{"formula": "wurtzite Al0.67Sc0.33N(0001) film sandwiched between two Pt(111) electrodes under short-circuit boundary conditions", "case": "8 cation planes thick, ordered alloy with zigzag chains of the rarer cation, fcc Pt strained to fit the film, abrupt single-domain model, with 1/3 H added for each outermost cation at its top interface, polarized away from the top interface, at the interface that the polarization points away from", "xc": "r2SCAN+rVV10", "remark": "not checked against measurements", "distance along the interface normal from the film's last cations to the 1st electrode layer [Å]": 2.78, "buckling Δz of the first electrode plane [Å]": 0.30, "Bader charge per unit area of the electrode half nearer the interface [e/nm²]": -0.23, "mean H Bader charge (outermost H sites of the film) [e]": 0.39, "mean N Bader charge (outermost N sites of the film) [e]": -1.87, "greatest out-of-plane protrusion of the film's H atoms past its interfacial cation layer [Å]": 1.11}
{"formula": "ferroelectric Pca2_1 Hf0.5Zr0.5O2(001) film sandwiched between W(110) electrodes under short-circuit conditions", "case": "8 cation planes thick, ordered alloy, at -2% biaxial strain, bcc W strained to fit the film, abrupt single-domain model, polarization counted from cubic fluorite, at the interface that the polarization points away from", "xc": "r2SCAN+rVV10", "remark": "not checked against measurements", "distance along the interface normal from the film's last cations to the 1st electrode layer [Å]": 2.84, "buckling Δz of the first electrode plane [Å]": 0.25, "Bader charge per unit area of the electrode half nearer the interface [e/nm²]": 3.31, "mean O Bader charge (outermost O sites of the film) [e]": -1.26, "greatest out-of-plane protrusion of the film's O atoms past its interfacial cation layer [Å]": 1.49}
{"formula": "a shorted capacitor of wurtzite Al0.67Sc0.33N (0001) between Al(111) electrodes", "case": "8 cation planes thick, ordered alloy with zigzag chains of the rarer cation, fcc Al strained to fit the film, abrupt single-domain model, with 1/3 O added for each outermost cation at its top interface, polarized toward the top interface, at the interface that the polarization points toward", "xc": "r2SCAN+rVV10", "remark": "not checked against measurements; an electrode reconstructed", "distance along the interface normal from the film's last cations to the 1st electrode layer [Å]": 2.79, "buckling Δz of the first electrode plane [Å]": 0.03, "Bader charge per unit area of the electrode half nearer the interface [e/nm²]": 2.97, "mean N Bader charge (outermost N sites of the film) [e]": -2.23, "mean O Bader charge (outermost O sites of the film) [e]": -1.84, "greatest out-of-plane protrusion of the film's N atoms past its interfacial cation layer [Å]": -0.49}
{"formula": "a shorted capacitor of polar (Pca21) Hf0.5Zr0.5O2 (001) between Mo(110) electrodes", "case": "8 cation planes thick, ordered alloy, bcc Mo strained to fit the film, abrupt single-domain model, polarization counted from cubic fluorite, with Nb in place of all the outermost cations and 1/2 O added for each outermost cation at its top interface, polarized away from the top interface, at the interface that the polarization points toward", "xc": "r2SCAN+rVV10", "remark": "not checked against measurements; the film reconstructed here", "distance along the interface normal from the film's last cations to the 1st electrode layer [Å]": 2.59, "buckling Δz of the first electrode plane [Å]": 0.30, "Bader charge per unit area of the electrode half nearer the interface [e/nm²]": 0.47, "mean O Bader charge (outermost O sites of the film) [e]": -1.26, "greatest out-of-plane protrusion of the film's O atoms past its interfacial cation layer [Å]": 1.11}
{"formula": "a shorted capacitor of tetragonal (P4mm) KNbO3 (001) between TiC(001) electrodes", "case": "16 cation planes thick, ending in NbO2 below and KO above, rock-salt TiC strained to fit the film, abrupt single-domain model, polarized away from the top interface, at the interface that the polarization points away from", "xc": "r2SCAN+rVV10", "remark": "not checked against measurements; the electrode is strained by up to 8.1%", "distance along the interface normal from the film's last cations to the 1st electrode layer [Å]": 2.63, "buckling Δz of the first electrode plane [Å]": 1.09, "Bader charge per unit area of the electrode half nearer the interface [e/nm²]": 2.80, "mean O Bader charge (outermost O sites of the film) [e]": -1.26, "greatest out-of-plane protrusion of the film's O atoms past its interfacial cation layer [Å]": 0.18}
{"formula": "ferroelectric Pca2_1 Hf0.5Zr0.5O2(111) film sandwiched between Ru(0001) electrodes under short-circuit conditions", "case": "6 cation planes thick, ordered alloy, hcp Ru strained to fit the film, abrupt single-domain model, polarization counted from cubic fluorite, with 1/2 O removed and 1/2 F added for each outermost cation at its top interface, polarized toward the top interface, at the interface that the polarization points away from", "xc": "r2SCAN+rVV10", "remark": "not checked against measurements", "distance along the interface normal from the film's last cations to the 1st electrode layer [Å]": 2.88, "buckling Δz of the first electrode plane [Å]": 0.15, "Bader charge per unit area of the electrode half nearer the interface [e/nm²]": 1.32, "mean O Bader charge (outermost O sites of the film) [e]": -1.24, "greatest out-of-plane protrusion of the film's O atoms past its interfacial cation layer [Å]": 0.97}